Calculated properties

When a substitutional Ga impurity at the Al site (Ga_Al) in indium aluminum phosphide InAlP2 in P-4m2, no. 115 (site fraction 1/8) is calculated with DFT-PBEsol, the substitutional energy is 0.40 eV.
When Te substituting for Sb in KCdSb in P4/nmm (1 in 8) is calculated with DFT (r2SCAN) (remark: doubtful), the substitutional energy is -0.55 eV.
We ran MACE-MPA-0 (machine-learned potential) on a substitutional Ni impurity at the Co site (Ni_Co) in epsilon-cobalt monosilicide (site fraction 1/16) and found that its substitutional energy is 0.23 eV.
We ran DFT (r2SCAN) on Pb substituting for Zr (site 2 of 2) in HfZr2TiN4 in P2/m (1 in 8) and found that its substitutional energy is 7.56 eV.
We ran DFT (LDA) on a substitutional Zr impurity at the Ti site (Zr_Ti) in intermetallic TiCuAl4 in P4/nmm, no. 129 (site fraction 1/4) (remark: doubtful: it includes the strain energy of another functional's geometry) and found that its substitutional energy is -0.18 eV.
We ran PET-OMAD-S (machine-learned potential) on a substitutional B impurity at the C site (B_C) in Si5C in P3m1, no. 156 (site fraction 1/4) and found that its substitutional energy is -0.93 eV.
We ran DFT-PBEsol on a substitutional Zn impurity at the Ga site (Zn_Ga) in lithium gallium aluminum oxide Li2GaAlO4 in C2/m, no. 12 (site fraction 1/4) and found that its substitutional energy is 2.98 eV.
We ran PET-OMat-S (machine-learned potential) on a substitutional As impurity at the S site (As_S) (next to 1 Cd and 3 Hg) in cadmium mercury sulfide CdHgS2 in R3m, no. 160 (site fraction 1/14) and found that its substitutional energy is 1.29 eV.
We ran DFT (r2SCAN) on a substitutional Hf impurity at the Ti site (Hf_Ti) (site 2 of 2) in tungsten titanium carbide WTi3C4 in R-3m, no. 166 (site fraction 1/12) and found that its substitutional energy is 0.21 eV.
When substitutional Si (Si_C) in a sheet of carbon (at an equibiaxial in-plane strain of +3.2%, 1 of every 32 replaced) is calculated with SevenNet-l3i5 (machine-learned potential), the substitutional energy is 3.20 eV.
We ran DFT (r2SCAN) on a substitutional Ta impurity at the Hf site (Ta_Hf) (site 2 of 2) in Hf2ZrSe3Te3 in P3m1, no. 156 (site fraction 1/8) (remark: doubtful: it includes the strain energy of another functional's geometry) and found that its substitutional energy is 2.28 eV.
We ran rev-vdW-DF2 on a substitutional Bi impurity at the Te site (Bi_Te) (next to 6 Ge) in Ge2As2Te5 in P-3m1, no. 164 (site fraction 1/20) and found that its substitutional energy is 0.91 eV.
We ran PW91 on a substitutional P impurity at the N site (P_N) (next to 3 Mo and 3 W) in tungsten molybdenum nitride WMo3N4 in P-6m2, no. 187 (site fraction 1/16) (remark: doubtful: it includes the strain energy of another functional's geometry) and found that its substitutional energy is 2.32 eV.
We ran PBEsol+D3(BJ) on As substituting for P in zinc-blende GaP in F-43m (1 in 16) (remark: doubtful: it includes the strain energy of another functional's geometry) and found that its substitutional energy is 0.21 eV.
When P substituting for S (site 5 of 8) in NbWMo2S8 in P1 (1 in 24) is calculated with DFT-PBEsol (remark: doubtful: it includes the strain energy of another functional's geometry), the substitutional energy is 1.81 eV.
We ran DFT-PBEsol on a substitutional Si impurity at the As site (Si_As) (site 1 of 2) in Ga5PAs4 in Cm, no. 8 (site fraction 1/12) (remark: doubtful) and found that its substitutional energy is 1.24 eV.
When a substitutional In impurity at the Ge site (In_Ge) in Ge3Si3N8 in P-6, no. 174 (site fraction 1/6) is calculated with DFT-PBEsol, the substitutional energy is 3.09 eV.
We ran rVV10 on a substitutional As impurity at the Si site (As_Si) (next to 2 Ge, 3 Si, 2 V and 3 W) in VW2Ge3Si3 in Cm, no. 8 (site fraction 1/9) (remark: doubtful: it includes the strain energy of another functional's geometry) and found that its substitutional energy is 0.70 eV.
When a substitutional Al impurity at the Ge site (Al_Ge) in Si2GeO6 in C2, no. 5 (site fraction 1/4) is calculated with DFT-PBE, the substitutional energy is -1.28 eV.
When a substitutional Ge impurity at the Ga site (Ge_Ga) (site 1 of 4) in Ga4Te2SeS in P3m1, no. 156 (site fraction 1/16) is calculated with r2SCAN+D3(BJ) (remark: doubtful: it includes the strain energy of another functional's geometry), the substitutional energy is 1.69 eV.
We ran PET-OMat-S (machine-learned potential) on Ge substituting for In in InBP2 in R3m (1 in 7) and found that its substitutional energy is -0.38 eV.
We ran MACE-MPA-0 (machine-learned potential) on S substituting for Br in Cs2ClBr in R-3m (1 in 7) and found that its substitutional energy is 2.45 eV.
We ran DFT (LDA) on a substitutional B impurity at the Si site (B_Si) (site 2 of 2) in SnGeSi2O8 in P1, no. 1 (site fraction 1/4) (remark: doubtful: it includes the strain energy of another functional's geometry) and found that its substitutional energy is 3.52 eV.
We ran DFT-PBE on a substitutional Be impurity at the Ga site (Be_Ga) (site 4 of 7) in Ga7As3PSb3 in P1, no. 1 (site fraction 1/14) (remark: doubtful) and found that its substitutional energy is 0.52 eV.
When a substitutional Cu impurity at the Pd site (Cu_Pd) in palladium zinc phosphide PdZnP4 in Pc, no. 7 (site fraction 1/4) is calculated with revPBE (remark: doubtful: it includes the strain energy of another functional's geometry), the substitutional energy is 1.37 eV.
We ran DFT (LDA) on a substitutional Cl impurity at the Te site (Cl_Te) in a sheet of BiSbSe2Te (site fraction 1/7) (remark: doubtful: it includes the strain energy of another functional's geometry) and found that its substitutional energy is -0.41 eV.
We ran DFT-PBE on Nb substituting for Ti in TiSnSe4 in P-3m1 (under +1% of biaxial strain in the (0001) plane, 1 in 4) (remark: doubtful: it includes the strain energy of another functional's geometry) and found that its substitutional energy is 0.98 eV.
When As substituting for Se (next to 3 Nb) in NbWSe2Te2 in P3m1 (1 in 8) is calculated with PET-OMat-S (machine-learned potential) (remark: doubtful: it includes the strain energy of another functional's geometry), the substitutional energy is 1.44 eV.
When a substitutional Sc impurity at the Nb site (Sc_Nb) (site 2 of 2) in zirconium niobium carbide ZrNb3C4 in R-3m, no. 166 (site fraction 1/12) is calculated with PET-MAD-S 1.6 (machine-learned potential), the substitutional energy is -0.60 eV.
When In substituting for Sn in AuCuSnBi in P3m1 (1 in 9) is calculated with PBE+D3 (remark: doubtful: it includes the strain energy of another functional's geometry), the substitutional energy is -0.20 eV.
When a substitutional Ga impurity at the Al site (Ga_Al) in scandium aluminum nitride ScAlN2 in R-3m, no. 166 (site fraction 1/7) is calculated with PET-OMAD-S (machine-learned potential), the substitutional energy is 2.28 eV.
We ran DFT-PBE on a substitutional La impurity at the Sr site (La_Sr) in tetragonal strontium acetylide in I4/mmm, no. 139 (site fraction 1/8) and found that its substitutional energy is -0.26 eV.